Calculated properties

originally adsorbate-free (001) facet of anatase TiO2 after an uptake of 7.0 HBr per nm², 1.28 nm² cell
functional: r2SCAN+rVV10
remark: a rebuilt layer, which a real surface needn't reach; from a provisional projection; the starting surface has a lower form
mean H-O ICOHP (added H bonded to 1 O): -8.79 eV
mean H-O bond order ICOBI (added H bonded to 1 O): 0.71

initially clean α-Al2O3(1-102) surface after adsorption of 1.6 HBr molecules per nm², 1.22 nm² cell
functional: r2SCAN+rVV10
remark: from a provisional projection
mean H-O ICOHP (added H bonded to 1 O): -8.54 eV
mean H-O bond order ICOBI (added H bonded to 1 O): 0.69